In the lab, bulk SnO2 (rutile, P42/mnm) shows a band gap of 3.7 eV (0 K). At the DFT (PBE) level, the (0001) surface of SnO2 in P3221 (6.4 Å film) shows a computed lowest direct bandgap of 1.542 eV.